First-principles data

We ran r2SCAN on CaF2 (P-62m) and found that its formation energy relative to the convex hull is 45 meV/atom, its E_coh per atom is 5.48 eV/atom and its D_calc is 3.57 g cm⁻³. Measurements on CaF2 (Fm-3m) find a cohesive energy of 1548 kJ/mol (298 K, enthalpy of atomization at 25 C). Measurements on CaF2 (cubic, Fm-3m) find a density of 3.18 g/cm³ (293 K).